compound & symmetry & method & result \\
\hline
Sc-Ru-Cu compound Sc₂Ru₃Cu & R-3m, no. 166 & r²SCAN & ρλ along the worst axis 16.5 ×10⁻¹⁶ Ω m²; current spin polarisation P -13 % \\
MgFe₃P₂ (magnesium iron phosphide) & C2/m, no. 12 & r²SCAN & number of electrons in occupied 3d states per Fe atom 6.9; mean energy of the filled iron 3d states measured from the Fermi level -2.61 eV; number of electrons in occupied 3p states per P atom 4.1; mean energy of the filled phosphorus 3p states measured from the Fermi level -4.98 eV \\
SrIrSn₂Ge (strontium iridium tin germanide) & I4mm, no. 107 & r²SCAN & number of electrons in occupied 5d states per Ir atom 8.2; mean energy of the filled iridium 5d states measured from the Fermi level -2.78 eV; number of electrons in occupied 5s states per Sn atom 1.5; mean energy of the filled tin 5s states measured from the Fermi level -7.25 eV; number of electrons in occupied 5p states per Sn atom 2.7; mean energy of the filled tin 5p states measured from the Fermi level -3.16 eV \\
In4SnTe7 & Pmn21 & r2SCAN+rVV10 shifted to the HSE06 gap & theoretical absorption onset energy minus bandgap 0.24 eV; energy at which direct absorption first reaches 10 per micrometre 2.12 eV; optical absorption coefficient for vertical transitions at a wavelength of 589 nm 9.1 per μm; theoretical maximum power conversion efficiency of a 0.5 μm thick solar cell from direct absorption 25.2 % \\